DFT results

When a Si vacancy near the interface of HfO2/SiO2 on Si0.75Ge0.25(001) pseudomorphically strained to Si (7.3 Å into the Si0.75Ge0.25 from interface 4, the lower (001) face of Si0.75Ge0.25 against SiO2, at a site bonded to 1 Ge + 3 Si, Fermi level at the VBM of Si0.75Ge0.25, against Si) is calculated with r2SCAN (remark: one site in one model; includes a wider rearrangement of the stack; not converged with the cell's size; not checked against measurements), the E^f (q = -1) is 3.57 eV.

We ran r²SCAN+rVV10//rev-vdW-DF2 on COOH adsorbed on Ir(111) precovered with 1.2 (EtCp) per nm² (1.61 nm² cell) (remark: the same calculation in rev-vdW-DF2 missed its lab check on clean surfaces) and found that its ΔE_form with H2O, CH4 and H2 gases as the energy reference is 0.94 eV.